First-principles data

Al2PtTa (I4/mmm) by GGA-PBE -> mean density of states in a window of roughly ±0.2 eV centred on EF 0.572 states/eV per atom, average Fermi velocity 3.556 10⁵ m/s
AlBe (P-6m2), at 16 gigapascals by rev-vdW-DF2 -> mean density of states in a window of roughly ±0.2 eV centred on EF 0.382 states/eV per atom, average Fermi velocity 11.35 10⁵ m/s
ZnCuOS (Pmmm) by GGA-PBE -> mean density of states in a window of roughly ±0.2 eV centred on EF 0.509 states/eV per atom, average Fermi velocity 3.726 10⁵ m/s
lanthanum hexaboride (Pm-3m) by r²SCAN -> mean density of states in a window of roughly ±0.2 eV centred on EF 0.125 states/eV per atom, arithmetic mean of the Voigt and Reuss shear moduli 140.6 GPa, Hill-averaged Young's modulus 334.7 GPa, stiffness matrix element C11 493.3 GPa, stiffness matrix element C12 23.47 GPa, stiffness matrix element C44 98.36 GPa [observed: Young's modulus = 400 GPa, C11 = 453 GPa, C12 = 18 GPa (single crystal, 200 K, ultrasonic), C44 = 90.1 GPa (single crystal, 300 K, sound velocity)]
Ti2Ge2TeO (P4mm) by GGA-PBE (remark: doubtful) -> mean density of states in a window of roughly ±0.2 eV centred on EF 0.243 states/eV per atom
Mo2HfCN2 (I4/mmm) by SCAN -> mean density of states in a window of roughly ±0.2 eV centred on EF 0.515 states/eV per atom
CrTiZrN3 (P3m1) by r²SCAN -> mean density of states in a window of roughly ±0.2 eV centred on EF 0.343 states/eV per atom, spin polarisation of the electronic states near the Fermi level -5.31 %, largest single-site spin moment (m_max) 2.572 μ_B
Sr2CrReO6 (Fm-3m), +3% biaxial strain in the (111) plane by PW91 (remark: doubtful) -> mean density of states in a window of roughly ±0.2 eV centred on EF 0.268 states/eV per atom, spin polarisation of the electronic states near the Fermi level -99.91 %, largest single-site spin moment (m_max) 2.410 μ_B
MoOS (P4/nmm) by PBE+D3(BJ) -> mean density of states in a window of roughly ±0.2 eV centred on EF 0.573 states/eV per atom, arithmetic mean of the Voigt and Reuss shear moduli 25.20 GPa, Hill-averaged Young's modulus 68.79 GPa, stiffness matrix element C11 229.4 GPa, stiffness matrix element C12 161.2 GPa, stiffness matrix element C13 25.63 GPa
PtFe2Mn (Pmm2), -3% strain applied along the [010] axis by DFT-LDA -> mean density of states in a window of roughly ±0.2 eV centred on EF 1.030 states/eV per atom, spin polarisation of the electronic states near the Fermi level -8.53 %, largest single-site spin moment (m_max) 3.137 μ_B
Ni4GeSi3 (R3), -1.5% biaxial strain in the (11-20) plane by RPBE -> mean density of states in a window of roughly ±0.2 eV centred on EF 0.373 states/eV per atom, E_strained − E_unstrained 4.151 meV/atom, half-trace of the in-plane stress tensor (compression negative) -3.486 GPa
SnRuSr2O6 (P4/mmm), at 8 gigapascals by GGA-PBE (remark: not the ground state) -> mean density of states in a window of roughly ±0.2 eV centred on EF 0.316 states/eV per atom
ScTaV2Re2 (Imm2) by r²SCAN -> mean density of states in a window of roughly ±0.2 eV centred on EF 0.404 states/eV per atom
WRe2 (Fmmm) by GGA-PBE -> mean density of states in a window of roughly ±0.2 eV centred on EF 0.920 states/eV per atom
NbOsO4 (Cmmm), +2% uniaxial strain along [100], other dimensions held by GGA-PBEsol -> mean density of states in a window of roughly ±0.2 eV centred on EF 0.552 states/eV per atom
ReWSSe3 (P3m1) by DFT-LDA -> mean density of states in a window of roughly ±0.2 eV centred on EF 0.565 states/eV per atom, largest single-site spin moment (m_max) 0.000 μ_B
SbBPAs (R3m) by GGA-PBEsol -> mean density of states in a window of roughly ±0.2 eV centred on EF 0.231 states/eV per atom, average Fermi velocity 12.80 10⁵ m/s
Ti3NbSi4 (Pmmm) by DFT-LDA -> mean density of states in a window of roughly ±0.2 eV centred on EF 0.568 states/eV per atom
SnTaS4, isolated sheet, in-plane uniaxial ε = +1.5%, ⊥ shortest lattice translation, other dimensions kept constant by GGA-PBEsol -> mean density of states in a window of roughly ±0.2 eV centred on EF 0.418 states/eV per atom, E_strained − E_unstrained 1.820 meV/atom, σ2D (uniaxial, tensile positive) 1.067 N/m
ordered Cd0.5Zn0.5O (P-6m2) by GGA-PBE (remark: doubtful) -> mean density of states in a window of roughly ±0.2 eV centred on EF 0.019 states/eV per atom
rutile vanadium dioxide, biaxial ε∥ = -2.4%, (110) plane by DFT-LDA -> mean density of states in a window of roughly ±0.2 eV centred on EF 0.570 states/eV per atom, spin polarisation of the electronic states near the Fermi level 50.17 %, largest single-site spin moment (m_max) 0.974 μ_B
Ta2S5 (P2/m), at 3 gigapascals by GGA-PBEsol -> mean density of states in a window of roughly ±0.2 eV centred on EF 0.530 states/eV per atom, H − H(Cmmm) 0.180 meV/atom
BaBC7 (Amm2) by PW91 -> mean density of states in a window of roughly ±0.2 eV centred on EF 0.213 states/eV per atom
InH2F (P4/mmm), -1.5% biaxial strain in the (001) plane by PBE+D3 -> mean density of states in a window of roughly ±0.2 eV centred on EF 0.064 states/eV per atom
ordered Sn0.25Si0.25Ge0.5 (P3m1) by LDA+SOC -> mean density of states in a window of roughly ±0.2 eV centred on EF 0.065 states/eV per atom
BiLi5 (R32) by LAK -> mean density of states in a window of roughly ±0.2 eV centred on EF 0.357 states/eV per atom
MnHfSr2O6 (P4/mmm), input space group Pmmm, No. 47 by AM05 (remark: doubtful) -> mean density of states in a window of roughly ±0.2 eV centred on EF 0.198 states/eV per atom, spin polarisation of the electronic states near the Fermi level 95.53 %
SnSi4C3Ge2 (P3m1) by r²SCAN -> mean density of states in a window of roughly ±0.2 eV centred on EF 0.223 states/eV per atom
Si2CGe (P-4m2), biaxial ε∥ = -1%, (001) plane by GFN1-xTB (tight binding) -> mean density of states in a window of roughly ±0.2 eV centred on EF 0.122 states/eV per atom, E_strained − E_unstrained 2.251 meV/atom, half-trace of the in-plane stress tensor (compression negative) -2.092 GPa
LiCu (Pm-3m), on the lattice of LiAu by GGA-PBE -> mean density of states in a window of roughly ±0.2 eV centred on EF 0.302 states/eV per atom, average Fermi velocity 8.392 10⁵ m/s
Ti2GaAgO6 (P4/mmm) by GGA-PBEsol -> mean density of states in a window of roughly ±0.2 eV centred on EF 0.255 states/eV per atom
Mg2Al5 (I4/mmm), +1.2% uniaxial strain along [110] by WC -> mean density of states in a window of roughly ±0.2 eV centred on EF 0.386 states/eV per atom